Simulation summary

r2SCAN+rVV10 gives a Cl atom (bonded to Si of the surface) of reacted SiCl4 (split into Cl3Si (on Si) and Cl (on Si)) on Si(111)-2×2 with adatoms plus rest atoms, clean (adsorbed at an areal density of 0.65/nm²) (remark: the real surface's full reconstruction is left out; other products may be lower) a r(Cl_ads–Si_surf) of 2.07 Å and a vertical position with respect to the top non-H surface atom prior to adsorption of 2.3 Å. HSE06 at r2SCAN's lattice predicts that a Cl–Ga defect pair (Cl_C–Ga_Si) in 4H-SiC (4H polytype, -2 charge state, C1 symmetry) has a length of the shortest Cl–Si bond at the defect center of 2.142 Å.